Calculations on the (110) surface plane of tetragonal IrNiCuAl$_3$ in P4mm (film thickness 6.3 Å) with r2SCAN yield a work function of 4.86 eV.
With PBEsol, we obtain for the (001) surface plane of monoclinic YNbO$_4$ in P2/c (film thickness 10.5 Å) a VBM depth below vacuum of 7.22 eV.
Calculations on cubic NaAg$_3$I$_4$ in P$\bar{4}$3m with PBE yield a bulk modulus of 21 GPa.
Calculations on nickel-site gold (Au$_\text{Ni}$) in cubic RuNiAl$_2$ in Fm$\bar{3}$m (1-in-8 replacement) with rev-vdW-DF2 yield a density of electronic states g(E) within roughly 0.4 eV on either side of the Fermi level of 0.414 states/eV per atom.